Computed values

ScFe3B2 (P6/mmm)
functional: r2SCAN
mean atoms-in-molecules (AIM) basin volume for Sc: 10.2 Å3
mean atoms-in-molecules (AIM) basin volume for Fe: 11.6 Å3
mean atoms-in-molecules (AIM) basin volume for B: 9.6 Å3

La2Ga3Al2 (Cmcm)
functional: r2SCAN
mean atoms-in-molecules (AIM) basin volume for La: 23.8 Å3
mean atoms-in-molecules (AIM) basin volume for Ga: 25.2 Å3
mean atoms-in-molecules (AIM) basin volume for Al: 17.6 Å3

C15H15N3O2 (P-1)
functional: r2SCAN+rVV10
mean atoms-in-molecules (AIM) basin volume for C: 9.8 Å3
mean atoms-in-molecules (AIM) basin volume for H: 5.9 Å3
mean atoms-in-molecules (AIM) basin volume for O: 17.5 Å3
mean atoms-in-molecules (AIM) basin volume for N: 12.4 Å3

In2SnMoO8 (Cmmm)
functional: r2SCAN
mean atoms-in-molecules (AIM) basin volume for In: 11.3 Å3
mean atoms-in-molecules (AIM) basin volume for Sn: 10.5 Å3
mean atoms-in-molecules (AIM) basin volume for Mo: 8.5 Å3
mean atoms-in-molecules (AIM) basin volume for O: 13.3 Å3

Sr2La3Ti2O10 (Pm)
functional: r2SCAN+U
mean atoms-in-molecules (AIM) basin volume for Sr: 16.4 Å3
mean atoms-in-molecules (AIM) basin volume for La: 17.9 Å3
mean atoms-in-molecules (AIM) basin volume for Ti: 7.1 Å3
mean atoms-in-molecules (AIM) basin volume for O: 13.5 Å3

Rb2AcF6 (Immm)
functional: r2SCAN
mean atoms-in-molecules (AIM) basin volume for Rb: 25.4 Å3
mean atoms-in-molecules (AIM) basin volume for Ac: 20.9 Å3
mean atoms-in-molecules (AIM) basin volume for F: 17.0 Å3

Cs3TlF6 (I4/mmm)
functional: r2SCAN
mean atoms-in-molecules (AIM) basin volume for Cs: 38.8 Å3
mean atoms-in-molecules (AIM) basin volume for Tl: 15.3 Å3
mean atoms-in-molecules (AIM) basin volume for F: 18.0 Å3

C18H14N4OS (P21)
functional: r2SCAN+rVV10
mean atoms-in-molecules (AIM) basin volume for C: 10.0 Å3
mean atoms-in-molecules (AIM) basin volume for H: 6.4 Å3
mean atoms-in-molecules (AIM) basin volume for O: 17.6 Å3
mean atoms-in-molecules (AIM) basin volume for N: 12.6 Å3
mean atoms-in-molecules (AIM) basin volume for S: 32.3 Å3

HgP2 (Pna21)
functional: r2SCAN
mean atoms-in-molecules (AIM) basin volume for Hg: 26.8 Å3
mean atoms-in-molecules (AIM) basin volume for P: 21.2 Å3

Mg2Ir3P (R-3m)
functional: r2SCAN
mean atoms-in-molecules (AIM) basin volume for Mg: 5.6 Å3
mean atoms-in-molecules (AIM) basin volume for Ir: 22.2 Å3
mean atoms-in-molecules (AIM) basin volume for P: 13.4 Å3

Y4Te2SeS4 (C2/m)
functional: r2SCAN+rVV10
mean atoms-in-molecules (AIM) basin volume for Y: 14.9 Å3
mean atoms-in-molecules (AIM) basin volume for Te: 38.9 Å3
mean atoms-in-molecules (AIM) basin volume for Se: 39.5 Å3
mean atoms-in-molecules (AIM) basin volume for S: 28.6 Å3

Ti5RhSb2 (I4/mcm)
functional: r2SCAN
mean atoms-in-molecules (AIM) basin volume for Ti: 12.4 Å3
mean atoms-in-molecules (AIM) basin volume for Rh: 22.3 Å3
mean atoms-in-molecules (AIM) basin volume for Sb: 29.4 Å3